(010)-oriented triclinic AgBi₂TaO₄(TeO₃)₂ surface in P1̄ by r²SCAN → γ_surf 0.34 J m-2
orthorhombic Ta₂₁Se₄S₃ in Pmm2 by r²SCAN → magnetic moment 0.00 μ_B/atom
orthorhombic HfFe₂B₄ in Immm by r²SCAN → mean atomic volume 9.2 Å^3/atom
HgZnAs4 in P21/c by HSE06 → E_form -0.12 eV/atom